Computed values

Q: What does rev-vdW-DF2 give for Mo((CH3)3CN)2(CH3NCH2)(N(CH3)2) adsorbed on Mo(321) (remark: some starts fell apart, so it may be short-lived)?
A: The net charge of the adsorbed species by Bader analysis is -1.94 e, the ΔΦ upon adsorption (1 adsorbate per 1.67 nm²) is -1.07 eV and the highest adsorbate normal-mode frequency (harmonic approximation) is 3099 cm-1.

Q: What does rev-vdW-DF2 give for CH3CH2CH2C adsorbed on the Rh (111) facet?
A: The net charge of the adsorbed species by Bader analysis is -0.19 e, the ΔΦ upon adsorption (1 adsorbate per 1.01 nm²) is -0.64 eV and the highest adsorbate normal-mode frequency (harmonic approximation) is 3011 cm-1.

Q: What does rev-vdW-DF2 give for CH3NHC adsorbed on Ru(10-11)?
A: The net charge of the adsorbed species by Bader analysis is -0.43 e, the ΔΦ upon adsorption (1 adsorbate per 0.93 nm²) is -0.90 eV and the highest adsorbate normal-mode frequency (harmonic approximation) is 3372 cm-1.

Q: What does rev-vdW-DF2 give for Ti(N(CH3)2)2 adsorbed on Al-terminated Al3Ti(110)?
A: The net charge of the adsorbed species by Bader analysis is -0.52 e, the ΔΦ upon adsorption (1 adsorbate per 1.4 nm²) is -0.85 eV and the highest adsorbate normal-mode frequency (harmonic approximation) is 2980 cm-1.

Q: What does r2SCAN+rVV10 give for trisilylamine adsorbed on amorphous Si3N4 with 4.3 NH2 and 4.3 NH per nm² (molecularly adsorbed at 0.86 per nm²) (remark: one small patch, and a learned potential made the glass; the surface is metastable, as it has a lower form)?
A: The net charge of the adsorbed species by Bader partitioning is -0.05 e and the vacuum level shift upon adsorption is 0.49 eV.

Task: estimate the rev-vdW-DF2 result for adsorbed Al(CH3CH(CH2)CH3)3Cl on the Al–Co-terminated (110) surface of CoAl.
Answer: net charge of the adsorbed species by Bader analysis -0.64 e, ΔΦ upon adsorption (1 adsorbate per 1.6 nm²) -0.16 eV and highest adsorbate normal-mode frequency (harmonic approximation) 3004 cm-1

Task: estimate the r2SCAN+rVV10 result for SiH2Me2 adsorbed on hydroxylated α-Al2O3(0001), with 15.3 bridging OH per nm² (molecularly adsorbed at 0.73 per nm²).
Answer: net charge of the adsorbed species by Bader partitioning 0.01 e and vacuum level shift upon adsorption 0.14 eV

Task: estimate the r2SCAN+rVV10 result for O3(ads) on dehydrated amorphous SiO2, 1.4 free OH per 100 Å², strained Si exposed (molecularly adsorbed at 0.69 per nm²) (remark: one small patch, and a learned potential made the glass; the surface is metastable, as it has a lower form).
Answer: net charge of the adsorbed species by Bader partitioning -0.54 e, vacuum level shift upon adsorption -0.15 eV and adsorbate spin magnetic moment from Hirshfeld partitioning (absolute value) 0.57 Bohr magnetons

Task: estimate the r2SCAN+rVV10 result for HI adsorbed on Si(100)-(2×1), with one H on each dimer atom (coverage 0.85 per nm², intact).
Answer: net charge of the adsorbed species by Bader partitioning 0.01 e and vacuum level shift upon adsorption 0.05 eV

Task: estimate the rev-vdW-DF2 result for adsorbed TiBr2 on N/Ti-terminated TiN(100).
Answer: net charge of the adsorbed species by Bader analysis -0.12 e, ΔΦ upon adsorption (1 adsorbate per 1.07 nm²) 0.75 eV and highest adsorbate normal-mode frequency (harmonic approximation) 345 cm-1

Task: estimate the rev-vdW-DF2 result for H2 adsorbed on Ir(111) already carrying 5.8 CO adsorbates per square nanometre (simulation cell of 1.03 nm² in the surface plane).
Answer: net charge of the adsorbed species by Bader analysis -0.01 e, adsorption-induced work function shift Δφ -0.04 eV and highest adsorbate normal-mode frequency (harmonic approximation) 4243 cm-1

Q: What does r2SCAN+rVV10 give for HexSH adsorbed on Si0.5Ge0.5(100)-(2×1), with one H on each dimer atom (coverage 0.82 per nm², intact) (remark: one random arrangement of the alloy)?
A: The net charge of the adsorbed species by Bader partitioning is -0.02 e and the vacuum level shift upon adsorption is -0.14 eV.